DFT results

We ran HSE06 (relaxed in HSE06) on V_O defect in amorphous In-Ga oxide, In/Ga = 1/2 (E_F at the CBM, referenced to ½O2) (remark: a learned potential made the glass; not checked against measurements) and found that its standard deviation over samples of the formation energy at the most stable site (charge +2) is 0.22 eV and its standard deviation over samples of the formation energy at the most stable site (charge 0) is 0.17 eV.